[GGA-PBE] Ta₂O₅ (tantalum pentoxide) (Cmmm, No. 65), under 2.5 GPa (remark: without LO-TO splitting): highest-frequency Γ mode without LO–TO splitting = 856 cm^-1
[rev-vdW-DF2] Bi2SbGaTe6 (Cm), +1.5% biaxial strain in the (100) plane, other dimensions held: E_strain = 3.401 meV per atom, mean in-plane stress σ∥ (positive = tensile) = 1.131 GPa
[r²SCAN] Mg₃PAs (Pmm2, No. 25): min. optical phonon freq. at Γ (imag. as negative) = 111.1 cm^-1
[PET-OMat-S (machine-learned potential)] Ba₁₀P₅ClBr₄ (R-3m, No. 166): formation energy per atom = -1.66 eV/atom
[MACE-MPA-0 (machine-learned potential)] Ti2CSi (Pmm2), +2.4% biaxial strain in the (001) plane: atomic volume = 13.7 Å³ per atom
[GGA-PBE] MnMg₅Se₂Te₄ (Cm, No. 8): crystal density = 3.730 g/cm³, mean distance to the closest neighbouring atom = 2.649 Å, lattice constant a = 7.727 Å, length of lattice vector b = 13.44 Å, c = 7.244 Å, conventional unit-cell parameter β = 90.05 degrees
[GGA-PBEsol] FeAg₂GeTe₄ (I-42m, No. 121) (remark: not the ground state): atomic volume = 23.7 Å³ per atom
[LDA] TaHf₃N₄ (R-3m, No. 166): calculated Eg = 0.00 eV